Computed values

## Nb5Ru [Cmmm, No. 65]
OFR2 results
remark: doubtful: it includes the strain energy of another functional's geometry
formation energy: -0.16 eV/atom

## VSn2 [P6422, No. 181]
PBEsol results
formation energy: 0.07 eV/atom

## BeZn4Se3Te2 [Imm2]
r²SCAN results
formation energy: -0.70 eV/atom

## Pt2NiCu5 [P-4m2, No. 115]
vdW-DF2 results
remark: doubtful: it includes the strain energy of another functional's geometry
formation energy: 0.00 eV/atom

## V2Te3 [C2/m]
PET-MAD-S 1.6 (machine-learned potential) results
remark: doubtful: it includes the strain energy of another functional's geometry
formation energy: -0.38 eV/atom

## Ca3Au4Ge2 [C2/m, No. 12]
PET-OMAD-S (machine-learned potential) results
formation energy: -0.70 eV/atom

## VPd2Ag [P4/mmm, No. 123]
r²SCAN results
formation energy: -0.17 eV/atom

## gudmundite (FeSbS)
MS-PBEl results
remark: doubtful: it includes the strain energy of another functional's geometry
formation energy: -0.30 eV/atom

## Hf2STe3 [C2/m, No. 12]
r2SCAN+SOC results
remark: doubtful: it includes the strain energy of another functional's geometry
formation energy: -1.18 eV/atom

## KLiTa2O6 [R3, No. 146]
SevenNet-l3i5+D3(BJ) (machine-learned potential) results
formation energy: -2.69 eV/atom

## Sr7CaNi2S12 [R32, No. 155]
LDA results
remark: doubtful: it includes the strain energy of another functional's geometry
formation energy: -1.79 eV/atom

## gamma-zirconium monohydride [P42/mmc, No. 131]
PET-MAD-S 1.6 (machine-learned potential) results
formation energy: -0.47 eV/atom